First-principles data

| formula | symmetry | case | theory | DOS within ~0.4 eV of EF [states/eV per atom] |
|---|---|---|---|---|
| trigonal intermetallic NiCuAl3 | P3m1 | - | vdW-DF-C09 | 0.201 |
| monoclinic intermetallic TiAu9 | C2/m | substitutional palladium impurity at the gold site (Pd(Au)) (site 2 of 5), 1 of 27 replaced | HSE06 | 0.354 |
| Sr2IrZn | R3m | - | LDA | 0.584 |
| kotulskite (PdTe) | - | substitutional tungsten impurity at the palladium site (W(Pd)), 1 of 16 replaced | vdW-DF3-opt1 | 0.600 |
| monoclinic intermetallic CrFeCo2 | C2/m | - | rev-vdW-DF2 | 1.303 |
| orthorhombic titanium tantalum niobium carbide (Ti2TaNbC4) | Pmmm | neutral niobium-on-tantalum antisite defect (Nb(Ta)), periodic cell with 32 atoms | r²SCAN | 0.267 |
| Y3Ta6ON11 | Cm | far pair | LDA | 0.227 |
| monoclinic hafnium titanium molybdenum silicide (HfTiMoSi6) | P2 | substitutional zirconium impurity at the hafnium site (Zr(Hf)), 1 of 4 replaced | PBEsol | 0.293 |